Calculated properties

r2SCAN+rVV10//rev-vdW-DF2 gives Pt(111) with adsorbed cyclo-CH₂CH₂CH₂CH₂CH₂ (remark: the same calculation in rev-vdW-DF2 missed its lab check) an adsorption energy (negative if bound) of -0.80 eV and a formation energy (against CH4(g) and H2(g)) of 3.12 eV.
rev-vdW-DF2 gives SiH₂I₂ adsorbed on Si-terminated PtSi(011) (axes b < a < c) precovered with 15.8 Si per nm² (A = 1.58 nm²) (remark: this method missed its lab check on clean surfaces; the search may have missed a lower arrangement of the layer) an adsorption energy (negative if bound) of -0.63 eV.
RPBE//rev-vdW-DF2 gives Rh(acac)(CO)2 adsorbed on Rh(111) precovered with 3.8 CO per nm² (1.57 nm² cell, acac: acetylacetonate) (remark: the same calculation in rev-vdW-DF2 missed its lab check on clean surfaces) an adsorption energy (negative if bound) of -0.56 eV and a change in adsorption energy from the clean surface (positive if weaker) of 0.12 eV.
RPBE//rev-vdW-DF2 gives Ru(Me-amd)2(CO)2 adsorbed on Ru(0001) precovered with 3.8 NH per nm² (1.59 nm² cell, Me-amd: N,N'-dimethylacetamidinate) (remark: the same calculation in rev-vdW-DF2 missed its lab check on clean surfaces) an adsorption energy (negative if bound) of 0.48 eV and a change in adsorption energy from the clean surface (positive if weaker) of 1.27 eV.
RPBE-D3//r2SCAN+rVV10 predicts that pyrrole adsorbed on bare monoclinic ZrO2(-111) (adsorbed as the whole molecule, 0.75 per square nanometre) has an adsorption energy (negative if bound) of -1.04 eV.
RPBE-D3//r2SCAN+rVV10 gives HNMe2 adsorbed on AlN(10-10), with one F on each top Al and one H on each top N (adsorbed as the whole molecule, 1.08 per square nanometre) (remark: not checked against measurements) an adsorption energy (negative if bound) of -0.79 eV.
rev-vdW-DF2 predicts that AlH(CH3)2 adsorbed on Al-terminated Al3Ti(110) precovered with 6.4 I per nm² (1.4 nm² cell) (remark: this method missed its lab check on clean surfaces; the surface itself rearranges; the layer rearranges into a lower form than its reference; an adsorbed state may be short-lived; the layer has a lower arrangement that the search missed) has an adsorption energy (negative if bound) of -0.97 eV.
ωB97M-V//r2SCAN+rVV10 predicts that EtOH adsorbed on bare diamond(100), with symmetric dimers (2×1) (coverage 0.99 per nm², intact) (remark: the same calculation in r2SCAN+rVV10 missed its lab check; at best metastable, as a reacted form is lower in r2SCAN+rVV10) has an adsorption energy (negative if bound) of -0.41 eV.
r2SCAN+rVV10//rev-vdW-DF2 gives IrCl(CO)₃ adsorbate on the Si-terminated (011) surface of IrSi (axis setting b < a < c) precovered with 10.2 H atoms per nm² (A = 1.57 nm²) (remark: the same calculation in rev-vdW-DF2 missed its lab check on clean surfaces; the layer rearranges into a higher form than its reference, and a lower one may exist) an adsorption energy (negative if bound) of -2.50 eV.
rev-vdW-DF2 gives Si2Cl6 adsorbed on Si-terminated CoSi2(111) precovered with 1.3 iPr-amd per nm² (1.49 nm² cell, iPr-amd: N,N'-diisopropylacetamidinate) (remark: this method missed its lab check on clean surfaces) an adsorption energy (negative if bound) of -0.52 eV.
r2SCAN+rVV10 predicts that Ta(NMe2)5 adsorbed on hydroxylated wurtzite ZnO(0001), with 5.6 bridging OH per nm² (coverage 0.92 per nm², intact) (remark: not checked against measurements; the slab has an unscreened polarization field; a bond of the surface opens) has an adsorption energy (negative if bound) of -2.24 eV.
rev-vdW-DF2//r2SCAN+rVV10 predicts that COS adsorbed on Si(111), with one H on each top Si atom (coverage 0.87 per nm², intact) (remark: not checked against measurements) has an adsorption energy (negative if bound) of -0.16 eV.
rev-vdW-DF2 gives adsorbed Co(CO)₃(NO) on CoAl(110) (mixed Al/Co termination, CH₃CH(CH₂)CH₃ precoverage 2.2 nm⁻²) (A = 0.91 nm²) (remark: this method missed its lab check on clean surfaces; an adsorbed state may be short-lived; it may split as it lands) an adsorption energy (negative if bound) of -2.90 eV.
ωB97M-V//r2SCAN+rVV10 predicts that OH adsorbate on a clean GaP(110) substrate (adsorbed as the whole molecule, 0.80 per square nanometre) (remark: the same calculation in r2SCAN+rVV10 missed its lab check) has an adsorption energy (negative if bound) of -2.35 eV.
rev-vdW-DF2 gives Mo(PhEt)2 adsorbed on Mo(111) (PhEt: ethylbenzene) (remark: this method missed its lab check; an adsorbate's ring lies on the surface, and has nearly left its metal; some starts fell apart, so it may be short-lived) an adsorption energy (negative if bound) of -2.61 eV.
r2SCAN+rVV10//rev-vdW-DF2 predicts that adsorbed SiH₂I₂ on NiSi(111) (mixed Ni/Si termination, PF₃ precoverage 2.6 nm⁻²) (A = 1.16 nm²) (remark: the same calculation in rev-vdW-DF2 missed its lab check on clean surfaces; it may split as it lands) has an adsorption energy (negative if bound) of -0.51 eV.
RPBE//rev-vdW-DF2 gives Cu(hfac)(vtms) adsorbed on Al-terminated θ-CuAl2(001) precovered with 1.6 hfac per nm² (1.83 nm² cell, hfac: hexafluoroacetylacetonate, vtms: vinyltrimethylsilane, SiC5H12) (remark: the same calculation in rev-vdW-DF2 missed its lab check on clean surfaces; the surface itself rearranges; the layer rearranges into a higher form than its reference, and a lower one may exist) an adsorption energy (negative if bound) of 0.38 eV.
HSE06-D3//r2SCAN+rVV10 predicts that HBr on alpha-cristobalite SiO₂(101) bearing 4.9 surface Si-H bonds per nm² (adsorbed as the whole molecule, 0.61 per square nanometre) (remark: not checked against measurements) has an adsorption energy (negative if bound) of -0.29 eV.
r2SCAN+rVV10 predicts that Mg(η5-C5H5)2 on clean aluminum (111) (adsorbed as the whole molecule, 0.91 per square nanometre) (remark: this method missed its lab check) has an adsorption energy (negative if bound) of -0.56 eV.
HSE06-D3//r2SCAN+rVV10 predicts that the CO/amorphous Al₂O₃ adsorption system with a bare substrate (adsorbed as the whole molecule, 0.90 per square nanometre) (remark: not checked against measurements; one small patch, and a learned potential made the glass) has an adsorption energy (negative if bound) of -0.60 eV.
ωB97M-V//r2SCAN+rVV10 gives DEZ/InAs(110) (clean surface) (adsorbed as the whole molecule, 0.64 per square nanometre) (remark: the same calculation in r2SCAN+rVV10 missed its lab check) an adsorption energy (negative if bound) of -1.02 eV.
optB88-vdW//rev-vdW-DF2 predicts that PF₃ on Si-terminated MnP-type RhSi(011) (cell axes b < a < c) pre-covered with 15.2 Si/nm² (A = 1.58 nm²) (remark: the same calculation in rev-vdW-DF2 missed its lab check on clean surfaces) has an adsorption energy (negative if bound) of -0.40 eV.
RPBE//rev-vdW-DF2 predicts that W(CH₃)₆ at Si-terminated WSi₂(112) (tetragonal polymorph) precovered by 3.2 N(CH₃)₂ per nm² (A = 1.24 nm²) (remark: the same calculation in rev-vdW-DF2 missed its lab check on clean surfaces) has an adsorption energy (negative if bound) of 0.55 eV and a change in adsorption energy from the clean surface (positive if weaker) of 0.18 eV.
HSE06-D3//r2SCAN+rVV10 gives Zr(NMe2)4 adsorbed on fluorinated bixbyite In2O3(111), with 3.4 bridging F per nm² (coverage 0.56 per nm², intact) (remark: not checked against measurements; a bond of the surface opens) an adsorption energy (negative if bound) of -3.14 eV.
rev-vdW-DF2 gives Ir(hfac)(CO)2 adsorbed on Ir(111) precovered with 11.2 Al per nm² (1.61 nm² cell, hfac: hexafluoroacetylacetonate) (remark: this method missed its lab check on clean surfaces; the surface itself rearranges; it may split as it lands; the search may have missed a lower arrangement of the layer) an adsorption energy (negative if bound) of -5.73 eV.
r2SCAN+rVV10//rev-vdW-DF2 gives SiH3N(CH3)2 adsorbed on Si-terminated tetragonal MoSi2(112) precovered with 6.5 Br per nm² (1.24 nm² cell) (remark: the same calculation in rev-vdW-DF2 missed its lab check on clean surfaces; the surface itself rearranges; the layer rearranges into a higher form than its reference, and a lower one may exist; the layer has a lower arrangement that the search missed) an adsorption energy (negative if bound) of -0.61 eV and a change in adsorption energy from the clean surface (positive if weaker) of 0.77 eV.
optB88-vdW//rev-vdW-DF2 gives Si₃H₈ adsorbed on CsCl-type RuSi(110), Ru/Si termination, Si precoverage 14.4 nm⁻² (A = 0.97 nm²) (remark: the same calculation in rev-vdW-DF2 missed its lab check on clean surfaces) an adsorption energy (negative if bound) of -0.64 eV.
RPBE-D3//r2SCAN+rVV10 gives N₂ on aminated m-HfO₂(001) with 3.8 nm⁻² of bridging NH₂ and 3.8 nm⁻² of bridging OH (adsorbed as the whole molecule, 0.95 per square nanometre) (remark: not checked against measurements; the surface is metastable, as it has a lower form) an adsorption energy (negative if bound) of -0.11 eV.
rev-vdW-DF2//r2SCAN+rVV10 predicts that BCl₃/GaAs(110)-(OH,H) with one OH on every top Ga and one H on every top As (adsorbed as the whole molecule, 0.74 per square nanometre) (remark: not checked against measurements; the surface is metastable, as it has a lower form; at best metastable, as a reacted form is lower in r2SCAN+rVV10) has an adsorption energy (negative if bound) of -1.64 eV.
HSE06-D3//r2SCAN+rVV10 predicts that atomic N adsorbed on amorphous Si3N4 with 4.3 F and 4.3 NH per nm² (θ = 0.86 nm⁻²) (remark: not checked against measurements; one small patch, and a learned potential made the glass; the surface is metastable, as it has a lower form; a bond of the surface opens) has an adsorption energy (negative if bound) of -2.94 eV and an adsorption energy (against half a free N2 molecule) of 1.96 eV.
HSE06-D3//r2SCAN+rVV10 gives PH₃/GaN(10-10)-(NH₂,H) with one NH₂ on every top Ga and one H on every top N (adsorbed as the whole molecule, 1.01 per square nanometre) (remark: not checked against measurements) an adsorption energy (negative if bound) of -0.31 eV.
vdW-DF2 gives HCOOH adsorbed on bare Ti(0001) (coverage 0.84 per nm², intact) (remark: the same calculation in r2SCAN+rVV10 missed its lab check; at best metastable, as a reacted form is lower in r2SCAN+rVV10) an adsorption energy (negative if bound) of -2.56 eV.